Calculations on ordered GaAs₀.₅Sb₀.₅ (Amm2) with TM (remark: doubtful: it includes the strain energy of another functional's geometry) yield a ΔEf of -0.2 eV atom⁻¹.
With DFT (r2SCAN), we obtain for Al2B3N3P2 (I-4m2) a ΔEf of -0.5 eV atom⁻¹.
Calculations on Zr₅As₄ (P6₃/mcm) with PET-MAD-S 1.6 (machine-learned potential) yield a ΔEf of -1.2 eV atom⁻¹.
With DFT (r2SCAN), we obtain for Zr₃HfCN₃ (P4/mmm) a ΔEf of -1.8 eV atom⁻¹.
With rVV10, we obtain for Mg₂CdZnTe₄ (Cm) (remark: doubtful: it includes the strain energy of another functional's geometry) a ΔEf of -0.6 eV atom⁻¹.
Calculations on ScTlTe₂O₈ (P3̄m1) with hybrid DFT (HSE06) yield a ΔEf of -1.4 eV atom⁻¹.
Calculations on HfZrPt₁₂In₂ (I4/mmm) with DFT (r2SCAN) yield a ΔEf of -0.8 eV atom⁻¹.
With DFT-PBEsol, we obtain for KFeF₆ (R3̄) a ΔEf of -2.1 eV atom⁻¹.
Calculations on In2AsSb2P5 (I-4m2) with DFT-PBEsol yield a ΔEf of 0.2 eV atom⁻¹.
With PET-OMat-S (machine-learned potential), we obtain for Pt₃Ni₄ (C2/m) a ΔEf of -0.1 eV atom⁻¹.
Calculations on MgNb₂O₅ (Cmcm) with MACE-MPA-0 (machine-learned potential) yield a ΔEf of -2.6 eV atom⁻¹.
Calculations on La₂Co₂Pb (R3̄m) with DFT (r2SCAN) yield a ΔEf of 0.1 eV atom⁻¹.
Calculations on La₂Pd₃ZnSb₄ (P4̄m2) with MACE-MPA-0 (machine-learned potential) yield a ΔEf of -0.8 eV atom⁻¹.
Calculations on CuGaO₂ (C2) (C2 site ordering) with DFT-PBEsol yield a ΔEf of -1.2 eV atom⁻¹.
With DFT-PBEsol, we obtain for BaGaBO₄ (Pnma) a ΔEf of -2.5 eV atom⁻¹.
With SevenNet-l3i5 (machine-learned potential), we obtain for Hg2STe (Pmc21) a ΔEf of -0.1 eV atom⁻¹.
With hybrid DFT (HSE06), we obtain for NbSbTe (P4/nmm) (remark: doubtful: it includes the strain energy of another functional's geometry) a ΔEf of 0.0 eV atom⁻¹.
With hybrid DFT (HSE06), we obtain for ZrVCu₂Sn₄ (P4mm) a ΔEf of -0.1 eV atom⁻¹.
With DFT-PBEsol, we obtain for La₄RuAu₃ (Pmm2) a ΔEf of -0.6 eV atom⁻¹.
With MACE-MPA-0 (machine-learned potential), we obtain for LuZnPO (R3̄m) a ΔEf of -1.9 eV atom⁻¹.
Calculations on Sc5AlGaN7 (R3m) with DFT-PBEsol yield a ΔEf of -1.7 eV atom⁻¹.
Calculations on C₂P₄O₄Se₃ (C2/c) with SevenNet-0+D3(BJ) (machine-learned potential) yield a ΔEf of -0.6 eV atom⁻¹.
Calculations on Sn₃SSe₃Te₂ (P3m1) with HSE06+D3(BJ) (remark: doubtful: it includes the strain energy of another functional's geometry) yield a ΔEf of -0.3 eV atom⁻¹.
With DFT (r2SCAN), we obtain for Ti3NbRu2 (P4/mmm) a ΔEf of -0.6 eV atom⁻¹.
With DFT-PBEsol, we obtain for Ag2CdGeS4 (I-42m) a ΔEf of -0.3 eV atom⁻¹.
With DFT (r2SCAN), we obtain for HfPtGe (Pnma) a ΔEf of -1.0 eV atom⁻¹.
Calculations on HfVN₂ (Pmmn) with DFT (r2SCAN) (remark: not the ground state; doubtful) yield a ΔEf of -1.6 eV atom⁻¹.
With mBEEF, we obtain for Sr3CaS4 (P4/mmm) a ΔEf of -2.4 eV atom⁻¹.
With WC, we obtain for Ru4NiCu3Al8 (Amm2) (remark: doubtful: it includes the strain energy of another functional's geometry) a ΔEf of -0.5 eV atom⁻¹.
With RPA@r2SCAN, we obtain for Nb₂Co₃Mo (R3̄m) a ΔEf of -0.1 eV atom⁻¹.
With DFT (r2SCAN), we obtain for La₂Ru₃CoGa₄ (P4̄m2) a ΔEf of -0.4 eV atom⁻¹.
Calculations on WP (Fm3̄m) with RPA@r2SCAN yield a ΔEf of 0.4 eV atom⁻¹.